Computed values

Q: What does transition-state theory on ωB97M-V//r²SCAN+rVV10 give for butylamine adsorbed on methyl-terminated amorphous SiO2 with residual OH (2.8 Si-CH3 and 1.4 OH per nm²), a model of SiOCH (10 Pa gas pressure, 1.45 nm² cell) (remark: not checked against measurements; one patch of a glass that a learned potential made; the slab may have a lower form)?
A: The log10 of the equilibrium fractional coverage by the intact molecule, ignoring reactions (250 °C) is -4.5.

Task: estimate the transition-state theory on optB88-vdW//r²SCAN+rVV10 result for dicarbonyl(cyclopentadienyl)(ethyl)ruthenium adsorbed on clean W(110) surface (10 Pa gas pressure, 1.13 nm² cell) (remark: not checked against measurements).
Answer: log10 of the equilibrium fractional coverage by the intact molecule, ignoring reactions (250 °C) 0.0